cadmium gallium oxide (CdGa2O4) in P-42m, no. 111
functional: r2SCAN
remark: doubtful
orientationally averaged effective hole mass (harmonic average): 0.852 m0

manganese titanium fluoride (MnTiF6) in Fm-3m, no. 225, +2% uniaxial deformation along [111], cell otherwise fixed
functional: DD-RSH-CAM
magnetic moment per atom: 0.62 μB/atom

indium scandium oxide (InScO3) in Imma, no. 74, cell parameters taken from YScO3
functional: GW (G0W0@r²SCAN)
computed minimum vertical band gap: 2.429 eV

indium gallium aluminum antimonide (InGaAl2Sb4) in Cm, no. 8
functional: HSE06
computed energy band gap: 1.04 eV

GaCl2I in C2/m, at 6 GPa
functional: optPBE-vdW
V/N: 26.2 Å3/atom

cesium tantalum arsenide (CsTaAs2) in I-42d, no. 122
functional: PBEsol
E_f: -0.16 eV/atom

molybdenum aluminum carbide (Mo2AlC) in P63/mmc, no. 194, cell parameters taken from Ta2AlC
functional: r²SCAN+SOC
computed energy band gap: 0.00 eV

beryllium zinc telluride (BeZnTe2) in I-42d, no. 122
functional: PET-MAD-S 1.6+D3(BJ) (machine-learned potential)
E_f: -0.51 eV/atom

CaS3 in Aea2
functional: PBEsol
remark: without LO-TO splitting
highest-frequency Γ mode without LO–TO splitting: 479 cm⁻¹

LaY2Cu intermetallic in P4/mmm, no. 123
functional: SevenNet-0 (machine-learned potential)
lowest optical-branch frequency at the BZ center (negative for an imaginary mode): 38.54 cm⁻¹

Hf2TiSiC4 in P3m1, no. 156
functional: HSE06
E_f: -0.20 eV/atom

linzhiite (FeSi2), uniaxial [001] strain of +1%
functional: HSEsol
density of states N(E) averaged over approximately EF ± 0.2 eV: 0.303 states/eV per atom
mean Fermi speed: 3.102 10⁵ m/s
total energy per atom referenced to zero strain: 1.723 meV/atom
uniaxial stress σ (positive in tension): 4.884 GPa